DFT results

Crystal, Case, Method, Remark, Result
"V_O defect in amorphous In-Zn oxide, In/Zn = 1/2", "structure 1, 156 atoms per cell, EF = EC, μ = ½E(O₂)", r2SCAN, a learned potential made the glass; not checked against measurements, lowest formation energy plus long-range migration barrier (charge +2) 2.81 eV
"V_O defect in amorphous In-Ga oxide, In/Ga = 3/1", "sample average, EF set to the CBM, μ = ½E(O₂)", HSE06, a learned potential made the glass; not checked against measurements, lowest formation energy plus long-range migration barrier (charge +2) 2.71 eV
"V_O defect in amorphous Ga-Zn oxide, Ga/Zn = 5/1", "structure 3, 174 atoms per cell, EF = EC, μ = ½E(O₂)", r2SCAN, a learned potential made the glass; not checked against measurements; corrected for the glass's own relaxation, lowest formation energy plus long-range migration barrier (charge +2) 4.35 eV
oxygen vacancy point defect in non-crystalline InGaZnO₄, "structure 4, 168 atoms per cell, EF = EC, μ = ½E(O₂)", DD-PBE0, a learned potential made the glass; not checked against measurements, lowest formation energy plus long-range migration barrier (charge +2) 4.61 eV
interstitial H in amorphous In-Ga-Zn oxide (In:Ga:Zn = 1:4:1), "174-atom sample no. 4, Fermi level at the conduction band minimum, against ½H2", HSE06, "a learned potential made the glass; the activation energy is too high, to judge by measurements", lowest formation energy plus long-range migration barrier (charge +1) 0.66 eV
H at an interstitial site in amorphous Ga-Zn oxide (Ga:Zn = 1:5 at. ratio), "structure 4, 150 atoms per cell, EF = EC, μ = ½E(H₂)", DD-PBE0, "a learned potential made the glass; the activation energy is too high, to judge by measurements; the highest saddle's energy is only estimated", lowest formation energy plus long-range migration barrier (charge +1) 0.75 eV
"V_O defect in amorphous In-Ga oxide, In/Ga = 1/1", "structure 5, 180 atoms per cell, EF = EC, μ = ½E(O₂)", r2SCAN, a learned potential made the glass; not checked against measurements, lowest formation energy plus long-range migration barrier (charge +2) 2.80 eV
"missing oxygen atom in amorphous In-Ga-Zn oxide with In, Ga and Zn in the atomic ratio 1:3:2", "structure 5, 168 atoms per cell, EF = EC, μ = ½E(O₂)", r2SCAN, a learned potential made the glass; not checked against measurements, lowest formation energy plus long-range migration barrier (charge +2) 4.17 eV
"missing oxygen atom in amorphous In-Ga-Zn oxide with In, Ga and Zn in the atomic ratio 2:1:1", "structure 3, 171 atoms per cell, EF = EC, μ = ½E(O₂)", DD-PBE0, a learned potential made the glass; not checked against measurements, lowest formation energy plus long-range migration barrier (charge +2) 3.82 eV
"missing oxygen atom in amorphous In-Ga-Zn oxide with In, Ga and Zn in the atomic ratio 3:2:1", "structure 6, 174 atoms per cell, EF = EC, μ = ½E(O₂)", r2SCAN, a learned potential made the glass; not checked against measurements, lowest formation energy plus long-range migration barrier (charge +2) 3.03 eV
"missing oxygen atom in amorphous In-Ga-Zn oxide with In, Ga and Zn in the atomic ratio 4:1:1", "structure 1, 174 atoms per cell, EF = EC, μ = ½E(O₂)", HSE06 (relaxed in HSE06), a learned potential made the glass; not checked against measurements, lowest formation energy plus long-range migration barrier (charge +2) 2.67 eV
H at an interstitial site in amorphous In-Sn oxide (In:Sn = 9:1 at. ratio), "structure 5, 153 atoms per cell, EF = EC, μ = ½E(H₂)", HISS, "a learned potential made the glass; the activation energy is too high, to judge by measurements", lowest formation energy plus long-range migration barrier (charge +1) -0.03 eV